Computed values

Within HSE06@PBE, a neutral I vacancy (next to 1 Cd and 1 Hg) in CdHg3I8 [P-42m] (24-atom cell) (remark: doubtful) is found to have a calculated widest gap near the Fermi level of 0.867 eV. Within HSE06+D3(BJ), orthorhombic SnGeO4 [#31] is found to have a calculated widest gap near the Fermi level of 2.505 eV and a calculated gap between filled and empty levels of 2.505 eV. Within PBE+D3(BJ), CdZnAl4O8 [F-43m] is found to have a calculated widest gap near the Fermi level of 3.105 eV and a calculated gap between filled and empty levels of 3.105 eV. A neutral P-on-B antisite defect in cubic B4SbP3 [#215] (32 atoms per supercell) was studied in PBE+D3, where its calculated widest gap near the Fermi level equals 0.246 eV and its calculated gap between filled and empty levels equals 0.000 eV. rhombohedral Ti2N2ClBr [#160] was studied in DFT-HSE06, where its calculated widest gap near the Fermi level equals 1.562 eV and its calculated gap between filled and empty levels equals 1.562 eV. Within DFT-HSE06, orthorhombic SnGe3O8 [#71] is found to have a calculated widest gap near the Fermi level of 3.053 eV and a calculated gap between filled and empty levels of 3.053 eV. defect chalcopyrite ZnGa2Te4 was studied in DFT-PBE, where its calculated widest gap near the Fermi level equals 1.045 eV and its calculated gap between filled and empty levels equals 1.045 eV. Experimentally, ZnGa2Te4 (I-4) has a band gap of 1.35 eV (defect chalcopyrite, 298 K, structure uncertain). Within HSE06@PBE, Te substituting for Cl (site 4 of 4) in HfZrCl8 [P1] (1 in 24) is found to have a calculated widest gap near the Fermi level of 1.794 eV, a calculated gap between filled and empty levels of 1.737 eV, a net spin moment of the cell of 1 μB and a largest spin moment on one atom of 0.357 μB. Within vdW-DF, tetragonal LiBeP [#129] is found to have a calculated widest gap near the Fermi level of 1.404 eV and a calculated gap between filled and empty levels of 1.404 eV. Within DFT-HSE06, a neutral vacancy on the Ba sublattice (site 2 of 2) in orthorhombic Ba3HfTi2O9 [#25] (30 atoms per supercell) is found to have a calculated widest gap near the Fermi level of 2.401 eV, a calculated gap between filled and empty levels of 0.647 eV, a net spin moment of the cell of 2 μB and a largest spin moment on one atom of 0.668 μB. Al on the Ga site in CuAu-ordered Ga2SbAs (1-in-16 replacement) was studied in PBEsol0, where its calculated widest gap near the Fermi level equals 0.944 eV and its calculated gap between filled and empty levels equals 0.944 eV. In experiments on undoped GaAs0.5Sb0.5 (alloy, F-43m), the band gap is 0.81 eV. Within DFT (LDA), neutral interstitial Se in monoclinic W4Se5Te3 [#8] (24 atoms per supercell) (remark: doubtful: the cells may differ in a second way, such as a distortion that only some of them made, so their differences needn't come from the stated change) is found to have a calculated widest gap near the Fermi level of 0.333 eV and a calculated gap between filled and empty levels of 0.333 eV. cubic Cu2O [#224] was studied in PBE0, where its calculated widest gap near the Fermi level equals 2.808 eV and its calculated gap between filled and empty levels equals 2.808 eV. Measurements on Cu2O (Pn-3m) find a band gap of 2.0 eV (bulk). A neutral Pb-on-Mg antisite defect in trigonal MgPb2SSe2 [#164] (24 atoms per supercell) was studied in mBJ, where its calculated widest gap near the Fermi level equals 0.785 eV and its calculated gap between filled and empty levels equals 0.785 eV. Within HSEsol, Li2PNO2 [Cmc21] is found to have a calculated widest gap near the Fermi level of 7.443 eV and a calculated gap between filled and empty levels of 7.443 eV. Sb on the Se site (site 2 of 7) in trigonal W4Se7Te [#156] (1-in-28 replacement) was studied in PBE+D3(BJ), where its calculated widest gap near the Fermi level equals 0.749 eV and its calculated gap between filled and empty levels equals 0.000 eV.